Simulation summary

Task: estimate the LDA result for RbAg3TeSe (P3m1).
Answer: elastic Debye temperature 145.2 K

Task: estimate the r2SCAN result for TiCo3Ga4 (P4/mmm) (on the lattice of MnCo3Ga4) (remark: doubtful: a control may not isolate what it is meant to, or may not be quite as described).
Answer: mean distance to the nearest neighbour 2.481 Å and mean distance from the Ti site to its 14 nearest neighbours 2.814 Å